crystal	symmetry	system	method	remark	result
NiAl	Pm-3m	(100) surface, 17.2 Å slab, relaxed in the 1×1 cell, cut between atomic planes 1.43 Å apart, with Ni outermost on one side and Al on the other, on the side cut with Ni outermost, for the Al atom 1.28 Å below the outermost atom	r2SCAN	r2SCAN probably overstates the clean faces' magnetism	atomic displacement along the outward surface normal from the bulk-truncated position 0.05 Å; lateral displacement relative to the bulk-terminated position 0.00 Å; net Bader charge 1.87 e; shortest Al-Ni interatomic distance 2.395 Å
RuAl	Pm-3m	step along [011] on the Al-ended (100) surface, unreconstructed, one layer high, from the vicinal (2 -1 1) surface with terraces 4.2 Å wide, third lowest-energy edge termination in PBEsol at midway chemical potentials, whose least coordinated atom is Ru with 8 neighbours, with 1 fewer Al atom per period than the crystal and its terraces would have, for the Ru atom with 12 neighbours within 3.09 Å	PBEsol	-	atomic shift from the bulk-truncated position perpendicular to the vicinal plane (positive toward the vacuum) 0.08 Å; average relative bond-length change Δd/d_bulk 0.0 %; centre of the occupied d band (ε_d − E_F) -2.16 eV